crystal & case & method & remark & binding energy E$_b$ of the oxygen 1s level with respect to the vacuum level of the surface without adsorbates (calibrated to one measured line) [eV] & ΔE$_B$(O 1s) relative to the substrate line [eV] \\
\hline
dried a-SiO$_2$ with strained, exposed Si atoms and 1.4 free OH groups per nm² & surface O atom (bonded to 2 Si, and to Zr of the adsorbate; 1.4 Å below the adsorbate-free surface's top heavy atom) beside reacted Zr(NEtMe)4 (split into C9H24N3Zr (on O and Si) and C3H8N (on Si)), adsorbed at a surface density of 0.69 × 10¹⁴ per cm² & HSE06 ΔSCF on r2SCAN+rVV10 geometries & its lab check passed, but had no case like this; one small patch, and a learned potential made the glass; the surface is metastable, as it has a lower form; other products may be lower & 537.79 & -0.37 \\